formula  system  functional  remark  result
the gas-phase dissociative ionization e⁻ + WOCl4(AsH3) → WCl4(AsH3) + O⁺ + 2 e⁻  -  CCSD(T)//ωB97X-D3(BJ)  not checked against measurements; some of this molecule's thresholds have a large triples correction  thermochemical threshold energy at 0 K 19.39 eV
bare (111)-oriented rhodium surface  ordered monolayer of the alkyne C14H26 (R-C≡CH → RCC* + ½ H2, R = dodecyl), 4.6 molecules per nm², 2 per cell  BEEF-vdW on rev-vdW-DF2 geometries  this kind of calculation missed its lab check; such changes were mostly too negative  change in work function on coating -1.29 eV
free-standing ZrO2 slab (parent phase: monoclinic P21/c, orientation: (-111), cation layers: 6)  bare, doped with 1 La for Zr and 1 F for O per 44 Å² cell, dopants in the second cation layer  LDA on r²SCAN+rVV10 geometries  the same calculation in r2SCAN+rVV10 missed its lab check  segregation energy from the film's middle (negative if favorable) -0.078 eV per La
Y solute at the (10-12)[1-210] symmetrical tilt grain boundary in hcp Ru  most stable site, one solute atom per 0.69 nm²  r2SCAN  -  shortest Y-Ru distance from the solute 2.69 Å; Bader charge of the Y solute 1.54 e; Voronoi volume of the Y solute 16.5 Å³
α-cristobalite SiO2(101) with 4.9 single silanols per nm²  band of the O-H stretch of OH bonded to Hf (one mode per cell) at the reacting site before the step O-HfCl2(OH)* + H2O → O-HfCl(OH)2* + HCl (earlier: HfCl4 binds at O-H and loses Cl as HCl, then H2O replaces the grafted group's Cl with OH, releasing HCl), 1.6 nm² cell  rev-vdW-DF2  such values missed their lab check in r2SCAN+rVV10  harmonic wavenumber 3683 cm-1
interstitially incorporated Rh in amorphous La2O3  charge +1, mean over cells' lowest sites  r2SCAN  this method missed its lab check; a learned potential made the glass  distance from Rh to its nearest atom 2.06 Å
amorphous indium scandium oxide (In:Sc = 5:1 in atomic ratio) with interstitial hydrogen  12 sampled sites that can trap electrons, Fermi level at the conduction band minimum  HSE06  a learned potential made the glass; not checked against measurements  share of sites whose stable charge is +1 100 %
single Co adatom on the Cu(111) surface whose outermost layer is one-quarter Zr  -  PBEsol  not checked against measurements; the adatom is metastable, as it's lower once it enters or rearranges the surface; functionals disagree on its spin; the added element's arrangement is assumed  hopping diffusion barrier in the easiest direction 0.375 eV; barrier for exchange with a surface atom 0.693 eV
P on the Co site at the Σ3 (112)[1-10] symmetric tilt GB in CaF₂-type CoSi2  0.96 solute atoms per nm²  r2SCAN  not checked against measurements  segregation energy from the same sort of site in bulk CoSi2 (negative if bound) (most stable site) -0.52 eV
Cl on O's site in amorphous In-Ga-Zn oxide (In:Ga:Zn = 4:2:3)  -  HISS  a learned potential made the glass; not checked against measurements; some of its traps are shallow in r2SCAN, and may ionise in a larger cell  standard deviation over sites of the transition level (+1/-1) 0.08 eV
the reaction HCN* → CH* + N* on Si/Ti-terminated Ti5Si3(0001)  -  harmonic transition-state theory on RPBE//rev-vdW-DF2  the program warned about an electronic state; an adsorbed atom has sunk below the surface  log10 of the backward rate constant in s⁻¹ (300 °C, per site at unit coverages) -17.8
amorphous mixed oxide of indium, gallium and zinc in the atomic proportions 3:2:1  Ga atom (bonded to 4 O; 2.52 Å from the defect) at interstitial H (charge -1; as a hydroxyl; nearest metals Ga at 2.4 Å, Ga at 2.5 Å, Zn at 2.5 Å, In at 2.7 Å and In at 2.7 Å)  LAK on r²SCAN geometries  such values missed their lab check; a learned potential made the glass; it may ionize in a larger cell; metals trap two of the electrons, and in HSE06 such forms are almost never as stable as charge +1  quadrupole coupling C_Q of ⁷¹Ga 18.6 MHz